Calculated properties

At the evGW0@r²SCAN level, monoclinic RbLiCd3O4 (Cm) ([010] axis strained by +1%, remaining dimensions unchanged) shows a calculated Eg of 1.96 eV.

At the HSE06 level, CdZn4Se4Te (Cm) shows a calculated Eg of 1.94 eV.

According to DD-PBE0, monoclinic LiN3 (C2/m) has a calculated Eg of 6.77 eV.

According to HSE06, In2PbCl6 (R3) has a calculated Eg of 3.58 eV.

At the PBEsol level, cubic ScZrW4 (F-43m) ((111) plane strained biaxially by -2.25%) shows a calculated Eg of 0.00 eV.

According to HSE06, ScAuZn2 (Fm-3m) has a calculated Eg of 0.00 eV.

According to M11, monoclinic Cs3At2IBr3Cl3 (Cm) has a calculated Eg of 7.64 eV.

At the PBEsol level, trigonal Y2O2Se (P-3m1) shows a calculated Eg of 2.04 eV.

According to HSE06, BaVAsO6 (P312) has a calculated Eg of 2.93 eV.

At the HSE06 level, In3Al4P7 (R3m) shows a calculated Eg of 2.00 eV.

According to DSH, orthorhombic SeO3 (Pnna) has a calculated Eg of 3.95 eV.

At the HSE06 level, monoclinic ordered MoS0.5Se0.5Te (Pm) shows a calculated Eg of 0.00 eV.

According to TASK, trigonal ordered Rb0.5K0.5ZnBi (P-3m1) (using the RbKZn2Sb2 cell parameters) has a calculated Eg of 0.52 eV.

At the DD-r²SCANH level, tetragonal LiMg2AlO4 (I-42m) shows a calculated Eg of 8.10 eV.

At the r²SCAN+rVV10 level, Hf2CrMn3 (R-3m) (+0.75% uniaxial strain along [1-100]) (remark: doubtful) shows a calculated Eg of 0.00 eV.

According to DD-RSH-CAM, Al3PO7 (R3m) has a calculated Eg of 9.95 eV.